DFT-PBEsol run on bare m-HfO2(-111), band of the symmetric C-H stretch of CH3 bonded to N (the higher in wavenumber of 2 such; 2 modes per cell) at the reacting site after the step SiMe2(NMe2)2 → SiMe2(NMe2)* + NMe2*, computational cell 1.3 nm² in area (remark: such values missed their lab check in r2SCAN+rVV10; the product may have lower forms) finished: intensity-weighted harmonic frequency ΣI_iω_i/ΣI_i = 2916 cm^-1
r2SCAN+rVV10 run on bare aluminum (111) substrate, gain peak (mostly the umbrella of CH3 bonded to C) in the infrared difference spectrum (after less before, reacting groups only, field normal to the surface, 20 cm-1 line width) of the step Ru(dmbd)(CO)3 → Ru(dmbd)(CO)2* + CO* (dmbd = 2,3-dimethylbutadiene), computational cell 1.1 nm² in area (remark: such values missed their lab check in r2SCAN+rVV10; the product may have lower forms) finished: harmonic frequency = 1382 cm^-1
DFT-PBEsol run on hydroxylated α-cristobalite SiO2(101) (single silanols, 4.9 OH/nm²), band of the C-H stretch of CH2 bonded to C and N (the 3rd highest in wavenumber of 3 such; 2 modes per cell) at the reacting site after the step O-H* + SiMe3(NC4H8) → O-SiMe2(NC4H8)* + CH4, computational cell 1.6 nm² in area (remark: such values missed their lab check in r2SCAN+rVV10; the product may have lower forms) finished: intensity-weighted harmonic frequency ΣI_iω_i/ΣI_i = 2896 cm^-1
DFT-PBEsol run on bare ruthenium (0001) substrate, band of the bend of CH bonded to two C and Ru (the 5th highest in wavenumber of 6 such; 7 modes per cell) at the reacting site after the step RuCp2 → C10H9Ru* + H* (RuCp2 dissociates at a C-H bond of a ring), computational cell 1.0 nm² in area (remark: such values missed their lab check in r2SCAN+rVV10; the product may have lower forms) finished: intensity-weighted harmonic frequency ΣI_iω_i/ΣI_i = 799 cm^-1
RPBE at r2SCAN's lattice run on α-Al2O3 (R-3c), C on O's site next to Zn on Al's site, charge +2, C1 symmetry, local vibrational mode: the 2nd highest of 2, an asymmetric O-C-O stretch (remark: its lab check passed, but had no case like this) finished: harmonic vibrational frequency = 927 cm^-1
rev-vdW-DF2 run on Si(001)-2×1 surface without adsorbates, band of the scissor of SiH2 bonded to Cl and Ge (one mode per cell) at the reacting site after the step SiH3Cl(g) → SiH2Cl* + H* (at the two atoms of one dimer (bare Si and bare Ge)), computational cell 2.4 nm² in area (remark: the product may have lower forms) finished: harmonic frequency = 894 cm^-1
hybrid DFT (HSE06) run on germanium, nitrogen-carbon pair (N_{Ge}–C_{Ge}), at the measured lattice, charge -1, C3v symmetry, local vibrational mode: the 2nd highest of 3, 2-fold degenerate (remark: the cell may be too small) finished: harmonic frequency calculated in the 64-atom host supercell with one k-point = 597 cm^-1
rev-vdW-DF2 run on bare GaN(10-10), band of the Ga-Cl stretch of Cl bonded to Ga (one mode per cell) at the reacting site after the step HfCl4 → HfCl3* + Cl*, 1.0 nm² cell (remark: the product may have lower forms; less sure, as it couples to atoms that were held) finished: harmonic frequency = 359 cm^-1
PBEsol at r2SCAN's lattice run on zinc-blende GaAs (F-43m), C on As's site next to Te on As's site, charge 0, Cs symmetry, local vibrational mode: the 3rd highest of 3, mainly a stretch of Ga-C finished: harmonic frequency calculated in the 64-atom host supercell with one k-point = 543 cm^-1
HSE06 at r2SCAN's lattice run on CuAu-type InGaAs2, vacancy-silicon pair (Vac_{In}–Si_{Ga}), In and Ga in alternate (001) planes (the real alloy is mostly random), charge 0, C1 symmetry, local vibrational mode: the 2nd highest of 3 finished: harmonic frequency calculated in the 64-atom host supercell with one k-point = 351 cm^-1
PBEsol at r2SCAN's lattice run on cubic BAs (F-43m), C on As's site next to C on As's site, charge 0, Cs symmetry, local vibrational mode: the 2nd highest of 12 found about its light atoms (remark: the structure may be metastable in r2SCAN; further local modes may be missing) finished: harmonic frequency calculated in the 64-atom host supercell with one k-point = 892 cm^-1
DFT (r2SCAN) run on zinc(II) oxide, vacancy-silicon pair (Vac_{Zn}–Si_{Zn}), charge 0, C1 symmetry, local vibrational mode: the highest of 5 found about its light atoms, mainly a stretch of O-Si (remark: its lab check passed, but had no case like this; further local modes may be missing) finished: harmonic vibrational frequency = 933 cm^-1, harmonic LVM frequency ω with ³⁰Si instead of ²⁸Si as the defect Si atom = 921 cm^-1, ω_harm (¹⁶O→¹⁸O, one O at 1.62 Å from defect Si) = 905 cm^-1
DFT (r2SCAN) run on bixbyite In2O3 (Ia-3), S on O's site, charge +2, C1 symmetry, local vibrational mode: the only one, mainly a stretch of O-S (remark: its lab check passed, but had no case like this) finished: harmonic vibrational frequency = 749 cm^-1, harmonic wavenumber ω for the ³⁴S-labeled defect (³⁴S replacing its own ³²S) = 743 cm^-1, ω_harm (¹⁶O→¹⁸O, one O at 1.68 Å from defect S) = 721 cm^-1
r2SCAN+rVV10 run on NH2/NH-terminated β-Si3N4(10-10) (4.5 NH2 nm⁻², 4.5 NH nm⁻²), loss peak (mostly the scissor of NH2 bonded to Si) in the infrared difference spectrum (after less before, reacting groups only, field normal to the surface, 20 cm-1 line width) of the step N-H* + HfCl4 → N-HfCl3* + HCl, computational cell 1.3 nm² in area (remark: such values missed their lab check in r2SCAN+rVV10; the product may have lower forms) finished: harmonic frequency = 1582 cm^-1
rev-vdW-DF2 run on bare Cu(111), band of the skeletal bend at C bonded to Mo and O (mixed with the skeletal bend at Mo bonded to five C and four Cu; the 3rd highest in wavenumber of 3 such; 3 modes per cell) at the reacting site after the step Mo(CO)6 → Mo(CO)5* + CO*, 0.9 nm² cell (remark: such values missed their lab check in r2SCAN+rVV10; the product may have lower forms) finished: intensity-weighted harmonic frequency ΣI_iω_i/ΣI_i = 349 cm^-1
RPBE at r2SCAN's lattice run on HZO (Pc, monoclinic), strontium-nitrogen pair (Sr_{Hf}–N_{O}), polar orthorhombic phase, Hf and Zr in alternate (001) planes, charge +2, at a 3-fold site of O, C1 symmetry, local vibrational mode: the highest of 2 (remark: its lab check passed, but had no case like this) finished: harmonic vibrational frequency = 1096 cm^-1
HSE06 at r2SCAN's lattice run on wurtzite beryllia, vacancy-boron pair (Vac_{Be}–B_{Be}), charge -1, Cs symmetry, local vibrational mode: the only one, mainly a stretch of O-B (remark: its lab check passed, but had no case like this; may lie within the host's longitudinal optical band) finished: harmonic vibrational frequency = 1152 cm^-1
DFT (r2SCAN) run on hexagonal lanthana (P-3m1, trigonal), nitrogen-aluminum pair (N_{O}–Al_{La}), charge +4, at a 4-fold site of O, C1 symmetry, local vibrational mode: the 2nd highest of 6, an asymmetric O-N-O stretch (remark: its lab check passed, but had no case like this) finished: harmonic vibrational frequency = 933 cm^-1, harmonic vibrational frequency with the defect's ¹⁴N replaced by ¹⁵N = 913 cm^-1
DFT (r2SCAN) run on alpha-stannous oxide, hydrogen-vacancy pair (H_{i}–Vac_{Sn}), charge -1, C1 but nearly Cs symmetry, local vibrational mode: the 3rd highest of 3, a bend or wag of H across its bond to O finished: harmonic vibrational frequency = 729 cm^-1, harmonic wavenumber with deuterium substituted for the hydrogen atom of the defect = 555 cm^-1, ω_harm (¹⁶O→¹⁸O, one O at 0.97 Å from defect H) = 726 cm^-1
DFT-PBEsol run on bare rhodium (111) substrate, band of the antisymmetric deformation of CH3 bonded to Al (mixed with the antisymmetric deformation of CH3 bonded to Al and Rh; 2 modes per cell) at the reacting site before the step Cl* + AlMe2* → AlMe2Cl (earlier: AlMe2Cl monomer dissociates at its bond to Cl), computational cell 1.0 nm² in area (remark: such values missed their lab check in r2SCAN+rVV10) finished: intensity-weighted harmonic frequency ΣI_iω_i/ΣI_i = 1358 cm^-1
r2SCAN+rVV10 run on AlN(10-10) passivated with one NH2 group on every outermost Al and one H atom on every outermost N, band of the rock of NH2 bonded to Al (the lower in wavenumber of 2 such; 2 modes per cell) at the reacting site after the step N-H* + HfCl4 → N-HfCl3* + HCl, computational cell 0.9 nm² in area (remark: noisy force constants; the product may have lower forms; less sure, as it couples to atoms that were held) finished: intensity-weighted harmonic frequency ΣI_iω_i/ΣI_i = 682 cm^-1
DFT-PBEsol run on bare molybdenum (110) substrate, band of the N-H stretch of NH bonded to C and two Mo (one mode per cell) at the reacting site after the step aniline → NHPh* + H* (aniline dissociates at a bond to H), computational cell 1.1 nm² in area (remark: such values missed their lab check in r2SCAN+rVV10; the product may have lower forms) finished: harmonic frequency = 3306 cm^-1
r2SCAN+rVV10 run on (0001) face of 4H-SiC with each surface silicon capped by a single OH group, band of the O-H stretch of weakly hydrogen-bonded OH bonded to Hf and Si (one mode per cell) at the reacting site after the step O-H* + HfCl4 → O-HfCl3* + HCl, computational cell 1.0 nm² in area (remark: an idealized termination; the product may have lower forms) finished: harmonic frequency = 3584 cm^-1, harmonic band position after H → D exchange = 2608 cm^-1
RPBE at r2SCAN's lattice run on α-quartz GeO2 (P3121), N on O's site next to P on Ge's site, charge 0, C1 symmetry, local vibrational mode: the 3rd highest of 7, shared by the defect's P and N, in a phonon gap (remark: its lab check passed, but had no case like this) finished: harmonic vibrational frequency = 703 cm^-1